First-principles data

According to PBE, HfTi3TaN5 [No. 160] has a N(E) within ~0.2 eV of E_F of 0.402 states/eV per atom.

At the PBEsol level, PdAuAg6 [No. 123] ((001) plane strained biaxially by -2.4%, remaining dimensions unchanged) shows a N(E) within ~0.2 eV of E_F of 0.217 states/eV per atom, a strain energy of 18.66 meV per atom and an avg. in-plane stress (+ = tension) of -8.012 GPa.